Calculated properties

[ωB97M-V//ωB97X-D3(BJ)] gaseous Mn(SiH3)(CO)4, name: tetracarbonyl(silyl)manganese (remark: not checked against measurements): vertical ionization energy = 8.59 eV, adiabatic ionization energy (the cation is rearranged) = 7.49 eV, anion vertical detachment energy = 2.77 eV
[PBE0-D3(BJ)//ωB97X-D3(BJ)] gaseous PCl2(NiPr2), name: dichloro(diisopropylamino)phosphine (remark: not checked against measurements): vertical ionization energy = 8.64 eV, adiabatic electron affinity = 0.86 eV, anion vertical detachment energy = 3.20 eV
[CCSD(T)//ωB97X-D3(BJ)] gaseous PMe2(NEt2), name: (diethylamino)dimethylphosphine (remark: not checked against measurements): vertical ionization energy = 8.03 eV, adiabatic ionization energy = 7.07 eV
[r2SCAN-D4//ωB97X-D3(BJ)] gaseous Ga(NCO)3, name: tris(isocyanato)gallium (remark: not checked against measurements; this method's vertical and adiabatic electronic energies are in an impossible order, so at least one is poor): vertical ionization energy = 10.50 eV, adiabatic ionization energy = 10.56 eV
[r2SCAN-D4//ωB97X-D3(BJ)] gaseous TaF4(NiPr2), name: (diisopropylamido)tetrafluorotantalum (remark: not checked against measurements): vertical ionization energy = 9.15 eV, vertical electron affinity = 0.26 eV, adiabatic electron affinity = 0.52 eV, anion vertical detachment energy = 1.26 eV
[PBE0-D3(BJ)//ωB97X-D3(BJ)] gaseous V(NtBu)Cl3, name: (tert-butylimido)trichlorovanadium (remark: not checked against measurements; the double hybrid and the other functionals disagree): vertical ionization energy = 9.88 eV, adiabatic electron affinity = 2.79 eV, anion vertical detachment energy = 3.30 eV
[PBE0-D3(BJ)//ωB97X-D3(BJ)] gaseous Sn(Me-amd)2, name: bis(N,N'-dimethylacetamidinato)tin (remark: not checked against measurements): vertical ionization energy = 6.91 eV, adiabatic ionization energy = 6.50 eV
[B2GP-PLYP-D3(BJ)//ωB97X-D3(BJ)] gaseous NbF4(NEtMe), name: (ethylmethylamido)tetrafluoroniobium (remark: not checked against measurements): vertical ionization energy = 10.02 eV, vertical electron affinity = 0.59 eV, adiabatic electron affinity = 1.53 eV, anion vertical detachment energy = 2.00 eV
[PBE0-D3(BJ)//ωB97X-D3(BJ)] gaseous Cu(nacnac)(N2), name: (N,N'-dimethyl-2,4-pentanediiminato)(dinitrogen)copper (remark: not checked against measurements): vertical ionization energy = 6.59 eV, adiabatic ionization energy = 6.51 eV
[ωB97M-V//ωB97X-D3(BJ)] gaseous Hf(iPr)(NMe2)3, name: tris(dimethylamido)(isopropyl)hafnium (remark: not checked against measurements): vertical ionization energy = 7.73 eV, adiabatic ionization energy = 6.95 eV
[PBE0-D3(BJ)//ωB97X-D3(BJ)] gaseous NiH(iPr-amd), name: (N,N'-diisopropylacetamidinato)hydridonickel (remark: not checked against measurements): vertical ionization energy = 7.38 eV, vertical electron affinity = 0.71 eV, adiabatic electron affinity = 1.01 eV, anion vertical detachment energy = 1.22 eV
[CCSD(T)//ωB97X-D3(BJ)] gaseous SiPhCl3, name: trichloro(phenyl)silane (remark: not checked against measurements): vertical ionization energy = 9.73 eV, adiabatic ionization energy = 9.40 eV
[ωB97M-V//ωB97X-D3(BJ)] gaseous MnCp(CO)2(PF3), name: dicarbonyl(cyclopentadienyl)(trifluorophosphine)manganese (remark: not checked against measurements; the double hybrid and the other functionals disagree): vertical ionization energy = 7.94 eV, adiabatic ionization energy = 7.42 eV, adiabatic electron affinity = 0.32 eV, anion vertical detachment energy = 0.85 eV
[ωB97M-V//ωB97X-D3(BJ)] gaseous SePhCl, name: chloro(phenyl)selenium (remark: not checked against measurements): vertical ionization energy = 8.65 eV, adiabatic ionization energy = 8.18 eV, vertical electron affinity = 0.46 eV, adiabatic electron affinity = 1.70 eV
[r2SCAN-D4//ωB97X-D3(BJ)] gaseous Mn(CF3)(CO)5, name: pentacarbonyl(trifluoromethyl)manganese (remark: not checked against measurements; the double hybrid and the other functionals disagree): vertical ionization energy = 9.42 eV, adiabatic ionization energy = 9.20 eV
[PBE0-D3(BJ)//ωB97X-D3(BJ)] gaseous Co(CF3)(CO)3, name: tricarbonyl(trifluoromethyl)cobalt (remark: not checked against measurements; the double hybrid and the other functionals disagree; a ground state's spin is unsure): vertical ionization energy = 8.29 eV, adiabatic electron affinity = 2.32 eV